orthorhombic NiSi (Pnma, No. 62), Ti_Ni center by DFT (r2SCAN) => ΔV_rel, 192-site supercell 8.9 Å^3, shortest defect–Si distance 2.41 Å, off-center displacement of the Ti defect atom 0.21 Å, Bader charge on the Ti point-defect atom 1.25 e
amorphous HfO2 with 6.7 OH per 100 Å² of surface, reaction Hf(NMe2)4 → HfC8H24N4(H)* (in which the surface's O-H bond parts, with what it took from the surface in brackets; Hf(NMe2)4 = tetrakis(dimethylamido)hafnium) at a full inhibitor layer of methoxytrimethylsilane (bound by SiMe3(OMe) + H* → SiC3H9* + CH4O; 2.5 per nm²), less one molecule per cell,, surface cell area 1.19 nm², p = 10 Pa by transition-state theory on rev-vdW-DF2//r2SCAN+rVV10 (remark: not checked against measurements; from a constrained structure, not a true saddle; one patch of a glass that a learned potential made; the product can fall back, so it assumes a further step that takes 1 s; with estimated vibrations) => lg(r_net / s⁻¹) per site, competing pathways excluded, T = 150 °C -9.9, lg(r_net / s⁻¹) per site, competing pathways excluded, T = 250 °C -12.0, lg(r_net / s⁻¹) per site, competing pathways excluded, T = 350 °C -13.4
lone chlorine adatom on bare cubic-phase TaN(100) with a distorted structure by rev-vdW-DF2 (remark: a soft, vacancy-free slab, unlike the real crystal) => shortest interatomic distance to Ta at the top of the lowest hopping barrier 2.72 Å, transition-state height above the clean surface's topmost atom, for the lowest-barrier hop 1.84 Å, Bader charge at the saddle point for the most favorable hop -0.66 e, abs(ms) of the adatom from Hirshfeld partitioning, saddle point of the lowest-barrier hop 0.00 μ_B
pristine GaSb (110) facet by PBEsol ΔSCF on r2SCAN+rVV10 geometries (remark: the substrate's Sb line converged slowly; its calibration, in a metal, may not carry over) => Sb 3d5/2 binding energy (interior line, about 5 Å deep, referenced to the vacuum level, calibrated to one measured line) 532.55 eV
hydrolytic Si–N scission mediated by aqueous H3PO4 in a Si(NHSiH3)3-NH2 cluster representing silicon nitride, associative pathway, 3 additional explicit waters, etchant concentration 1 mol/L by PBE0-D3(BJ)/SMD//B3LYP-D4 (remark: this method missed its lab check) => ΔG of the product complex vs. separated reactants (25 °C) -70.7 kJ/mol
excess boron atom in a-MoN, in one cell, at the highest saddle of the easiest endless path, with nearby atoms N 1.97, Mo 2.02, Mo 2.04, Mo 2.25, Mo 2.25, Mo 2.55 Å away by DFT (r2SCAN) (remark: a learned potential made the glass) => Bader effective charge of B -0.52 e, approximate partial molar volume of boron (per atom) 7.1 Å^3, largest shift in a host atom's position (one molybdenum atom) 0.81 Å
gas-phase formation of SiH(OCH3)3 and CH3OSiH2SiH3 from Si(OCH3)4 and Si2H6 via ligand exchange by transition-state theory with Eckart tunneling on r2SCAN-D4//ωB97X-D3(BJ) (remark: not checked against measurements) => log₁₀[k∞(100 °C)/(cm³ molec⁻¹ s⁻¹)] -30.6, log₁₀[k∞(200 °C)/(cm³ molec⁻¹ s⁻¹)] -27.4, log₁₀[k∞(300 °C)/(cm³ molec⁻¹ s⁻¹)] -25.2, log₁₀[k∞(400 °C)/(cm³ molec⁻¹ s⁻¹)] -23.7
a-SiO2 functionalized with OH at 4.1 groups/nm², N atom (in a molecule with no bond to the surface; bonded to 2 N; accepting an H bond from O) of intact adsorbed benzotriazole, adsorbed at an areal density of 0.69/nm² by PBEsol ΔSCF on r2SCAN+rVV10 geometries (remark: not checked against measurements; one small patch, and a learned potential made the glass; the surface is metastable, as it has a lower form) => core-level N 1s binding-energy shift (relative to N bonded to 2 N in gaseous benzotriazole) 0.17 eV
(In, H) co-doped anatase TiO2 (1 In_Ti + 1 H_i in 8 f.u.), lowest-energy config. found, zero-stress cell, s.g. Cm, ideal-anatase axes a ≤ b, monodomain, const. strain, 0 K by DFT (LDA) (remark: the same calculation in r2SCAN+rVV10 missed its lab check) => average static dielectric constant 44.5, static relative permittivity along the a axis 61.1, zero-frequency dielectric constant for E ∥ b 47.8, static εr along c 24.5
a-Ga-Zn-O (cation ratio Ga:Zn = 2:1), O atom (neighbours Ga at 1.90 Å (which has 4 O), Ga at 1.91 Å (3 O), Ga at 1.94 Å (4 O); 2.68 Å from the defect) at an O vacancy holding one H (charge 0; as H on metal; the missing O was bonded to 2 Ga and 1 Zn; nearest metals Zn at 1.9 Å, Ga at 2.0 Å, Ga at 2.5 Å, Ga at 2.7 Å and Ga at 3.2 Å) by DFT (r2SCAN) (remark: a learned potential made the glass; this form is never the stable one in HSE06) => s-projected atomic spin population (PAW sphere) 0.008 electrons, l = 1 projected spin population in the atom's PAW augmentation sphere 0.069 electrons
O-precovered Ru(0001) (0.25 ML, hcp sites, 2×2), O atom (bonded to C, and to Ru of the surface) of intact adsorbed acetic acid, adsorbed at an areal density of 0.99/nm² by PBEsol ΔSCF on r2SCAN+rVV10 geometries (remark: not checked against measurements) => O 1s binding energy shift relative to O bonded to C in gas-phase AcOH (work function of the adsorbate-free surface added) -0.82 eV
gaseous Rh(EtCp)(CO)2, name: dicarbonyl(ethylcyclopentadienyl)rhodium by binary-encounter-Bethe (BEB) theory on Hartree-Fock orbitals with an ωB97M-V threshold (remark: not checked against measurements; Hartree-Fock's electronic state may differ from DFT's) => total electron impact ionisation cross-section at 50 eV 23.1 Å², total electron impact ionisation cross-section at 70 eV 25.1 Å², total electron impact ionisation cross-section at 100 eV 25.0 Å², total electron impact ionisation cross-section at 200 eV 20.5 Å², total electron impact ionisation cross-section at 500 eV 12.4 Å², total electron impact ionisation cross-section at 1000 eV 7.61 Å²
reaction MoH2(EtCp)2(g) + 28/3 O3(g) → Mo(s) + 14 CO2(g) + 10 H2(g) by rev-vdW-DF2 (remark: this method missed its lab check, putting depositions too far uphill) => ZPE-uncorrected reaction energy (electronic energies only) -66.36 eV, reaction free energy at 200 °C with each gas at 1 bar -75.87 eV, reaction free energy at 300 °C with each gas at 1 bar -77.59 eV, reaction free energy at 400 °C with each gas at 1 bar -79.32 eV
a-InGaZnO4 (cooling rate 3 K/ps), In atom (with a share of the trapped electrons; neighbours O at 2.08, 2.22 and 2.28 Å; nearest metal Zn at 2.75 Å; 3.24 Å from the defect) at interstitial H (charge -1; as a hydroxyl; nearest metals Zn at 2.5 Å, Zn at 2.6 Å, Ga at 2.7 Å, Zn at 2.8 Å and Ga at 3.2 Å) by DFT (r2SCAN) (remark: such values missed their lab check, which had only other elements; a learned potential made the glass; metals trap two of the electrons, and in HSE06 such forms are almost never as stable as charge +1; includes a lasting rearrangement of the glass) => ¹¹⁵In C_Q -440 MHz, quadrupolar asymmetry 0.70
charge-compensated Y/Ge co-doped polar orthorhombic ZrO2 (Pca2_1) with Y on 6.25% and Ge on 3.12% of cation sites and vacancies on 1.56% of O sites, cell relaxed to zero stress, single Zr29Y2GeO63 SQS, all units switched together via the tetragonal structure by DFT-PBEsol (remark: the same calculation in r2SCAN+rVV10 missed its lab check; real films switch at far lower fields) => intrinsic coercive field for forward switching, from the steepest slope of the energy path 8.9 MV/cm, backward-switching intrinsic Ec, from the steepest gradient of the energy–polarization path 6.2 MV/cm
amorphous 3:1:1 indium-gallium-zinc oxide, O atom (bonded to 2 In and 2 Zn at 1.99 to 2.17 Å), defect-free, melt-quenched sample 3 by HSE06 on r2SCAN geometries (remark: such values missed their lab check; a learned potential made the glass) => nuclear quadrupole coupling constant C_Q of ¹⁷O 3.29 MHz
SiH4 + HCl → SiH3Cl + H2 (gas-phase protonolysis) by ωB97X-D3(BJ) => activation entropy ΔS‡ at 298 K and 1 bar for the singlet pathway from isolated reactants -113.7 J/(mol K), ZPE correction to the singlet barrier height measured from the isolated reactants 5.3 kJ/mol
adsorbed C2H4 on bare Ta(110), intact molecule, surface coverage 0.81 nm^-2 by r2SCAN+rVV10 (remark: at best metastable, as a reacted form is lower in r2SCAN+rVV10) => shortest bond length between an C atom of the adsorbate and an Ta atom of the surface 2.25 Å, shortest bond length between an H atom of the adsorbate and an Ta atom of the surface 2.11 Å, largest-magnitude change in C-C bond length on adsorption (signed) 0.211 Å, maximum change in C–H bond length upon adsorption 0.056 Å
borophosphosilicate glass with three B and two P to 14 Si (modelled as Si28B6P4O75), one Ne atom, at one cell's bottleneck, in a ring of 5 Si, 3 B, 1 P and 9 O atoms, centred 1.92 Å from the nearest atom of the undisturbed glass, closest contact Ne to B 2.30 Å by r2SCAN+rVV10 (remark: not checked against measurements; the glass is a bond-switching model; the top is approximate, as no saddle converged) => energy barrier for permeation from the gas phase to the highest saddle point on the most favourable path through the glass 0.52 eV, ETS − E_min for diffusion (TS: highest point of the easiest path through the glass, min: lowest-energy site) 0.70 eV, zero-point energy correction to the permeation barrier 0.03 eV
CH3O on Ni(111), A = 0.85 nm² by r2SCAN+rVV10//rev-vdW-DF2 (remark: not checked against measurements; the surface itself rearranges; at best metastable in rev-vdW-DF2; a forced packing, past saturation; its magnetic state may differ from rev-vdW-DF2's) => ΔEf per adsorbate at θ = 11.8 nm⁻² (ref. CH4(g), H2O(g), H2(g)) 1.31 eV
H/Si(100)-(2×1) with H-Si-Si-H dimers, etch step (*Si)SiBr3 → *SiBr + SiBr2(g) (SiBr2 leaving; once the site has reacted with 2 HBr), in-plane cell area of 1.18 nm² by transition-state theory on HSE06-D3(BJ)//r2SCAN+rVV10 (remark: r2SCAN+rVV10 missed its lab check on barriers; the products lie above the transition state; the saddle may be that of another motion) => log₁₀[k(25 °C)/s⁻¹] for the barrier-crossing step -11.1, log₁₀[k(250 °C)/s⁻¹] for the barrier-crossing step -0.7, log₁₀[k(600 °C)/s⁻¹] for the barrier-crossing step 4.9
Cl atom adsorbed on the surface of a freestanding 1T-ZrSe2 monolayer by dielectric-dependent range-separated hybrid r2SCAN (remark: depends on the cell's size; one charge is never the lowest in HSE06 (negative U); such values missed their lab check) => ε(0/+1) − Ev 0.65 eV, Ec − ε(0/+1) 1.18 eV, position of the +1/0 defect transition level relative to E_vac -5.85 eV
LaF3(0001) surface, ligand transfer F* + Si(CH3)4 → CH3* + SiF(CH3)3, which hands CH3 to a top La atom (originally bonded to 9 F), cell area 1.33 nm² by ωB97M-V//r2SCAN+rVV10 (remark: r2SCAN+rVV10 missed its lab check on barriers; includes a rearrangement after desorption) => largest cumulative energy rise from any state to a later one on the reaction and desorption pathway 2.13 eV
reactant complex of the gas-phase ligand exchange Rh(C2H4)2(acac) + BH3 → RhH(C2H4)2 + BH2OC(CH3)(CHC(CH3)(O)), singlet; acac: acetylacetonate by ωB97X-D3(BJ) => Rh-O internuclear distance for the bond broken in going from reactants to products 2.14 Å, Rh–O Mayer BO (bond cleaved in the reaction) 0.60, B-H internuclear distance for the bond broken in going from reactants to products 1.24 Å, B–H Mayer BO (bond cleaved in the reaction) 0.84, Rh-H internuclear distance for the bond formed in going from reactants to products 2.08 Å, Mayer bond order for the rhodium–hydrogen bond established in the course of the reaction 0.13
Ti-doped antipolar orthorhombic Pbca ZrO2 with 6.25% of the cation sites occupied by Ti, εxx = εyy = +1% referred to the polar phase's (001) plane, this phase's own lowest-energy orientation, one SQS realization, Zr30Ti2O64 by HSE06 on r2SCAN+rVV10 geometries (remark: not checked against measurements) => energy relative to the polar o-phase (Pca2_1) film 4.6 meV per formula unit
dissociation step *SiCl(CH3)2 → *SiClCH3 + *CH3 on the (0001) facet of Co by RPBE//rev-vdW-DF2 => ETS − EIS, with the adsorbed reactant as initial state 0.76 eV
gas-phase reaction ScCl3(NH2Me) → ScCl3 + MeNH2 by ωB97M(2)//PBE0-D3(BJ) (remark: not checked against measurements) => enthalpy of bond dissociation at 298 K 171.3 kJ/mol
TiBr4 adsorbed at the bare (101) facet of anatase-phase TiO2, intact molecule, surface coverage 0.86 nm^-2 by r2SCAN+rVV10 => Q_Bader(adsorbate), net 0.07 e, E_vac(after adsorption) − E_vac(before adsorption) 0.72 eV
pristine Cu(111), reaction HfCp(NMe2)3 → Hf(C5H5)(NMe2)2* + NMe2* (HfCp(NMe2)3 = (cyclopentadienyl)tris(dimethylamido)hafnium) at a full inhibitor layer of hexafluoroacetylacetone (enol) (bound by Hhfac → C5HO2F6* + ½ H2; 2.7 per nm²), less one molecule per cell,, surface cell area 1.48 nm², p = 10 Pa by transition-state theory on rev-vdW-DF2//r2SCAN+rVV10 (remark: not checked against measurements; an unconfirmed saddle; the inhibitors move aside, over an unknown barrier; the product can fall back, so it assumes a further step that takes 1 s; with estimated vibrations) => lg(r_net / s⁻¹) per site, competing pathways excluded, T = 150 °C -21.6, lg(r_net / s⁻¹) per site, competing pathways excluded, T = 250 °C -20.8, lg(r_net / s⁻¹) per site, competing pathways excluded, T = 350 °C -20.2
reaction SiClF2(a) → SiF2(a) + Cl(a) on δ-Ni2Si(100), Ni termination, b < a < c axis convention by harmonic transition-state theory on optB88-vdW//rev-vdW-DF2 (remark: the same calculation in rev-vdW-DF2 missed its lab check on barriers) => log10 of the forward rate coefficient in s⁻¹ at 200 °C 7.8, log10 of the forward rate coefficient in s⁻¹ at 300 °C 8.7, log10 of the forward rate coefficient in s⁻¹ at 400 °C 9.3, base-10 logarithm of the per-site reverse rate constant in s⁻¹ at 300 °C and unit coverages 9.9
amorphous In-Ga-Zn oxide (In:Ga:Zn = 2:1:3), In atom (bonded to 5 O; 3.08 Å from the defect) (the higher in coupling of 2 such) at an O vacancy holding one H (charge -1; as H on metal; the missing O was bonded to 1 In, 2 Ga and 1 Zn; nearest metals Ga at 1.3 Å, In at 1.7 Å, Zn at 2.7 Å, Ga at 3.1 Å and Zn at 3.3 Å) by HSE06 on r2SCAN geometries (remark: such values missed their lab check, which had only other elements; a learned potential made the glass; metals trap two of the electrons, and in HSE06 such forms are almost never as stable as charge +1) => ¹¹⁵In C_Q 199 MHz
the reaction Al(N(CH3)2)* + H* → Al* + HN(CH3)2* on Al-terminated Al3Ta(110) by rev-vdW-DF2 (remark: this method puts whole depositions too far uphill) => ΔE_rxn (species adsorbed separately) -0.33 eV